DFT results

compound, symmetry, functional, mass density [g cm⁻³], formation energy with respect to competing phases [meV atom⁻¹], cohesive energy per atom [eV per atom], experimental value
LuAgTe2, P2/m, r²SCAN+rVV10, 7.38, 33, 4.13, "LuAgTe2 (trigonal, CuScS2 type, P3m1): density = 8.06 g/cm³ (X-ray)"